DFT results

## S2 Se2 Sn1 Zr1 (space group Cm, no. 8), (100)-plane biaxial strain: -2.4%
r²SCAN+D3(BJ) results
average DOS within approximately ±0.2 eV of the Fermi level: 0.066 states/eV per atom
strain energy: 12.72 meV per atom
average in-plane normal stress (+ tensile, − compressive): -3.498 GPa

## Co1 Ir1 Ni2 Si4 (space group Pm, no. 6), (001)-plane biaxial strain: +1.2%
GFN1-xTB (tight binding) results
remark: doubtful: it relaxed to a cell whose proportions differ from the given one's by over 8%
strain energy: 2.586 meV per atom
average in-plane normal stress (+ tensile, − compressive): 2.167 GPa

## Bi1 Ge1 Mg10 (space group C2, no. 5)
PBE results
remark: doubtful: the k-mesh, or the interpolation on it, may be too coarse
average DOS within approximately ±0.4 eV of the Fermi level: 0.442 states/eV per atom

## AlB3N4 (space group P-43m)
PBEsol+D3(BJ) results
cell volume per atom: 7 A^3/atom